DFT results

Nb4CoP (P4/mcc, No. 124), Te_P center, 1-in-4 replacement; DFT-PBEsol; energy of substitution 3.32 eV
CsCl-type CoSi, Au_Co center, 1-in-16 replacement; optB88-vdW (remark: doubtful: it includes the strain energy of another functional's geometry); energy of substitution 3.14 eV
Sr2GeTe4 (Ama2), I substituting for Te (site 3 of 3), 1 in 16; PET-OMAD-S (machine-learned potential); energy of substitution -0.45 eV
WSTe (P-6m2), Cl substituting for Te, 1 in 8; HSE06+D3(BJ) (remark: doubtful: it includes the strain energy of another functional's geometry); energy of substitution -0.26 eV
Mg2InCr3S8 (R-3m, No. 166), Cl_S center (next to 3 Cr and 1 Mg), 1-in-16 replacement; DFT (LDA) (remark: not the ground state; doubtful: it includes the strain energy of another functional's geometry); energy of substitution 0.18 eV
Cd5S3Te2 (Cm, No. 8), Br_Te center, 1-in-6 replacement; DFT-HSE06 (remark: doubtful: it includes the strain energy of another functional's geometry); energy of substitution 0.53 eV
Co2AuSi4 (R-3m, No. 166), As_Si center (10-fold site), 1-in-16 replacement; r2SCAN-L (remark: doubtful: it includes the strain energy of another functional's geometry); energy of substitution 0.73 eV
Ta7Ir6 (R-3m, No. 166), W_Ta center (15-fold site), 1-in-28 replacement; DFT-PBEsol; energy of substitution 0.90 eV
zinc-blende MgSe, Cd_Mg center, 1-in-27 replacement; DFT-HSE06; energy of substitution 1.30 eV
Pb5CdS3Se3 (Pmm2), Cl substituting for S (site 1 of 3), 1 in 6; DFT (LDA); energy of substitution -0.24 eV
RhPtGe (F-43m), Pd substituting for Rh, 1 in 8; DFT (LDA) (remark: doubtful: it includes the strain energy of another functional's geometry); energy of substitution -0.14 eV
MgLa4Zn (P4/mmm, No. 123), Al_Mg center, 1-in-4 replacement; DFT-PBEsol; energy of substitution -0.49 eV